First-principles data

* In₂Se₂S (space group I4₁/amd): hybrid DFT (HSE06) calculated least direct gap 1.49 eV
* LiBiTiO4 (space group P21/c): r²SCAN+rVV10 volume 12.2 Å³ per atom